Computed values

1. Mg2NiZn (Fm-3m): MS2 volume 15.1 Å³/atom
2. ordered MgSn0.5Si0.5N2 (I-42m), external pressure of 15 GPa: PBEsol volume 11.2 Å³/atom
3. ordered Mg0.5Zn0.5S (I-42d): PBEsol (remark: without LO-TO splitting) highest zone-center phonon frequency 354 cm-1
4. Ga3BNSb3 (Cm): PBEsol formation energy 0.15 eV/atom